Q: What does harmonic transition-state theory on r²SCAN+rVV10//rev-vdW-DF2 give for the reaction MoI<sub>4</sub>* + Si* -> MoI<sub>3</sub>* + SiI* on silicon-terminated Mo<sub>3</sub>Si(110) precovered with 8.9 Si/nm² (1.35 nm² cell) (remark: the same calculation in rev-vdW-DF2 missed its lab check on clean surfaces' barriers; may be too fast, as any rise to the separated fragments isn't counted)?
A: The common logarithm of the rate constant of the forward reaction in s⁻¹ per site, at 200 °C and unit coverages is 4.9, the common logarithm of the rate constant of the forward reaction in s⁻¹ per site, at 300 °C and unit coverages is 6.3 and the common logarithm of the rate constant of the forward reaction in s⁻¹ per site, at 400 °C and unit coverages is 7.2.

Q: What does HSE06+D3(BJ)//r²SCAN+rVV10 give for Sn6 cluster adsorbed on clean GaAs(110) (lowest form found, unreacted with the surface) (remark: the same calculation in r2SCAN+rVV10 missed its lab check; the flat form isn't level)?
A: The energy gain per atom on clustering of isolated adatoms (positive if clustering is favorable) is 0.60 eV, the mean adsorption energy per atom relative to free atoms (positive = exothermic) is 3.33 eV and the fragmentation energy into adsorbed clusters of 4 and 2 atoms is 1.21 eV.

Task: estimate the r²SCAN+rVV10 result for a shorted capacitor of tetragonal (P42/nmc) Hf0.5Zr0.5O2 (100) between O-ended RuO2(100) electrodes (8 cation planes thick, ordered alloy, clamped to the polar phase's lattice, pseudocubic indices, fourfold axis in the plane along the polar phase's long axis, rutile RuO2 strained to fit the film, abrupt single-domain model, planes counted from an interface, mean of both sides) (remark: not checked against measurements; an electrode reconstructed).
Answer: layer-averaged cation Bader charge (cation layer 1) 2.65 e, layer-averaged cation Bader charge (cation layer 2) 2.67 e, layer-averaged cation Bader charge (cation layer 3) 2.67 e and layer-averaged cation Bader charge (cation layer 4) 2.67 e

Task: estimate the r²SCAN ΔSCF on r²SCAN+rVV10 geometries result for a C atom (in C4F5; bonded to 2 C and F) of reacted hexafluorobutadiene (split into C4F5 (on Si) and F (on Si)) on Si(100)-(2×1), with one F on each dimer atom (coverage 0.85 per nm²) (remark: not checked against measurements; other products may be lower).
Answer: C 1s ΔBE relative to C bonded to 2 C and F in the isolated gas-phase C<sub>4</sub>F<sub>6</sub> molecule -1.00 eV, initial-state part of the C 1s shift (relative to C bonded to 2 C and F in gaseous C4F6) 0.54 eV and final-state (screening) part of the C 1s shift (relative to C bonded to 2 C and F in gaseous C4F6) -1.54 eV

Task: estimate the r²SCAN molecular dynamics result for the recoil ejection of ZnBr from the surface of initially bare amorphous InGaZnO4, then modified (O replaced by 2 Br: 0.9 per nm²) (kick along the outward normal to the group ZnBr as a whole with ligands that it shared with its neighbours, which has 2 Zn-O, 1 Zn-Br and 1 Br-Zn bonds to the surface and whose Zn lies 1.53 Å below the highest atom, 1.16 nm² cell at 0 K) (remark: not checked against measurements; a learned potential made the glass).
Answer: kinetic energy left in the outward centre-of-mass motion of ZnBr once free of the surface, estimated for a recoil of 12.58 eV 1.41 eV

Task: estimate the r²SCAN on HSE06 geometries result for In on Ga's site next to a vacancy of Ga in β-Ga2O3 (C2/m) (charge -2, spin 1/2, on the Ga site with 4 O at a mean 1.84 Å and the Ga site with 6 O at a mean 2.00 Å, about Cs symmetry, nucleus: O with 4 Ga at 1.87 to 2.10 Å, 2.72 Å from the atom with the most spin, mean of 2 alike) (remark: in a test radical the isotropic part was over 25% off the all-electron value).
Answer: isotropic part of the ¹⁷O hyperfine tensor -5.28 MHz and uniaxial hyperfine constant b of the oxygen-17 nucleus (A∥ = a + 2b) -6.28 MHz

Q: What does LAK on r²SCAN geometries give for an O atom (bonded to 2 Ga and 1 Zn; 3.19 Å from the defect) at an O vacancy (charge 0; the missing O was bonded to 1 Ga and 2 Zn; nearest metals Ga at 1.5 Å, Zn at 1.8 Å, Zn at 2.1 Å, Ga at 2.8 Å and Ga at 3.3 Å) in a-GaZnO (Ga:Zn = 1:1) (remark: such values missed their lab check; a learned potential made the glass)?
A: The NQCC C_Q for ¹⁷O is -3.39 MHz.

Q: What does r2SCAN give for an O atom (neighbours Ga at 1.84 Å (which has 4 O), Ga at 1.88 Å (4 O), Zn at 2.00 Å (5 O)) in amorphous In-Ga-Zn oxide (In:Ga:Zn = 3:2:1) (defect-free, quenched sample 8) (remark: not checked against measurements; a learned potential made the glass)?
A: The initial-state O 1s core-level binding energy shift relative to the O average in the defect-free film is 0.09 eV.

Q: What does rev-vdW-DF2 give for CH3 adsorbed on Si-terminated PtSi(011) (axes b < a < c) precovered with 3.8 CH3 per nm² (1.58 nm² cell) (remark: this method missed its lab check on clean surfaces)?
A: The adsorbate binding energy (negative = attractive) is -2.93 eV and the change in adsorption energy relative to the clean surface (positive = weaker binding) is 0.10 eV.

Task: estimate the harmonic transition-state theory on r²SCAN+rVV10//rev-vdW-DF2 result for the reaction Rh(EtCp)(cod)* + O* → Rh(cyclo[C(CHCH3)CHCHCHCH])(cod)* + OH* on Rh(100) (cod: 1,5-cyclooctadiene) (remark: the same calculation in rev-vdW-DF2 missed its lab check on barriers; an adsorbate's ring lies on the surface, and has nearly left its metal).
Answer: log₁₀(k_−1/s⁻¹), reverse step, per site with θ = 1 for each reacting adsorbate, T = 300 °C -13.8

Task: estimate the PBEsol ΔSCF on HSE06+D3(BJ) geometries result for an S atom (bonded to 3 Mo at 2.35 to 2.37 Å; 3.1 Å from the defect's centre; 1.5 Å into the monolayer MoS2 from the other interface) at an S vacancy (charge -1; spin moment 1 μB; 1.5 Å into the monolayer MoS2 from the interface) in a stack of amorphous HfO2 on monolayer MoS2 (remark: atoms' shifts narrowly missed their lab check; one small model of the interface; the mean of any spin-split line).
Answer: S 2p BE shift with respect to the mean line of pristine 1L MoS<sub>2</sub> -0.54 eV

Task: estimate the PBE0-D3(BJ)//ωB97X-D3(BJ) result for the gas-phase oxygen transfer RuCl4 + N2O → RuOCl4 + N2 (remark: the same calculation in ωB97M-V missed its lab check on transition metals' reaction enthalpies; a ground state's spin is unsure).
Answer: Δ<sub>r</sub>H(298 K) -100.7 kJ/mol